crystal, system, method, remark, result
V_O + NH complex near the a-Al2O3/a-InGaZnO4 interface, 6.4 Å into the a-InGaZnO4 from interface 1, r2SCAN, one site in one model; the glass itself may hold the carrier; the passivant doesn't stay bonded at the defect; includes a wider rearrangement of the stack; an unsure charge correction; its depth differs with its charge; the same calculation in HSE06 missed its lab check, thermodynamic charge-state transition energy (+4/0) measured from the valence band top of amorphous InGaZnO4 1.14 eV
Cu-on-Ga substitutional defect near the amorphous SiO2/amorphous InGaZnO4 heterointerface, 2.8 Å into the a-InGaZnO4 from interface 1, TASK, one site in one model; the glass itself may hold the carrier; involves a charge at which the stack's own anions bond to each other, thermodynamic charge-state transition energy (+2/+1) measured from the valence band top of amorphous InGaZnO4 0.04 eV
oxygen interstitial close to the amorphous HfO2/amorphous InGaZnO4 interface, "0.8 Å into the amorphous InGaZnO4 from interface 2, bonded to 1 Hf + 1 In + 1 O at charge +1, bonded to 1 Ga + 2 Hf at charge -2", HISS, one site in one model; a metastable level in HSE06; includes a wider rearrangement of the stack; the defect moves or rebonds away from this site; not converged with the cell's size; its depth differs with its charge; the same calculation in HSE06 missed its lab check, thermodynamic charge-state transition energy (-1/-2) measured from the valence band top of amorphous InGaZnO4 2.28 eV